First-principles data

At the r²SCAN+U level, Co8(TeO4)(SO4)7 (Cmm2) shows a shear modulus of 40 GPa and an E of 103 GPa.
At the r2SCAN level, Zr8C7 (#225) shows a shear modulus of 153 GPa and an E of 369 GPa.
According to r²SCAN+rVV10, W3Mo3Te8 (#146) has a shear modulus of 17 GPa and an E of 45 GPa.
According to r2SCAN, SrMg2N2 (P-3m1) has a shear modulus of 78 GPa and an E of 186 GPa.
At the r2SCAN level, Zr4Ge3Si4P (#38) shows a shear modulus of 69 GPa and an E of 174 GPa.
At the r²SCAN+U level, CaPbV2O8 (#9) shows a shear modulus of 38 GPa and an E of 102 GPa.
According to r2SCAN, CrZr3N6 (Cmc21) has a shear modulus of 88 GPa and an E of 231 GPa.
At the r2SCAN level, ZnMnTeO6 (#149) shows a shear modulus of 66 GPa and an E of 174 GPa.
According to r2SCAN, Ba6OSe2F6 (#162) has a shear modulus of 24 GPa and an E of 61 GPa.
According to r²SCAN+rVV10, Pd4PtIn2Al (#55) has a shear modulus of 48 GPa and an E of 131 GPa.
At the r2SCAN level, PdZrO4 (#13) shows a shear modulus of 70 GPa and an E of 187 GPa.
At the r2SCAN level, KCo2Al9 (#191) shows a shear modulus of 61 GPa and an E of 147 GPa.
At the r2SCAN level, Sc2TaPd9 (P4/mmm) shows a shear modulus of 86 GPa and an E of 222 GPa.
At the r2SCAN level, YIr2O6 (#162) shows a shear modulus of 56 GPa and an E of 152 GPa.
At the r2SCAN level, Ni3RhPt2 (#65) shows a shear modulus of 97 GPa and an E of 257 GPa.
According to r2SCAN, Mg3Be4Te7 (C2) has a shear modulus of 25 GPa and an E of 64 GPa.
According to r²SCAN+rVV10, AgTaF8 (#63) has a shear modulus of 18 GPa and an E of 46 GPa.
According to r²SCAN+rVV10, Zn3BeTe4 (#121) has a shear modulus of 29 GPa and an E of 73 GPa.
At the PBEsol level, SrSO4 (Ia-3d) shows a shear modulus of 23 GPa and an E of 59 GPa. Measurements on SrSO4 (celestite, Pnma) find a shear modulus of 21.4 GPa (isotropic polycrystal average).
According to r²SCAN+rVV10, Rh3SnBi (#187) has a shear modulus of 32.9 GPa and an E of 92.5 GPa.
At the r²SCAN+U level, BaAg23ZnNi7F48 (P-1) shows a shear modulus of 15 GPa and an E of 41 GPa.
According to r2SCAN, Ta4Ir2N (Fd-3m) has a shear modulus of 81 GPa and an E of 223 GPa.
According to r2SCAN, B1 CeN has a shear modulus of 80 GPa and an E of 196 GPa.
According to PBEsol, Tl2TiF6 (P-3m1) has a shear modulus of 9 GPa and an E of 26 GPa.